monoclinic AuBiOSe (P2₁, no. 4), N substitutional on O (site 1 of 2), on 1 of 8 sublattice sites | r²SCAN (remark: doubtful: it includes the strain energy of another functional's geometry) | ΔE_sub: 3.69 eV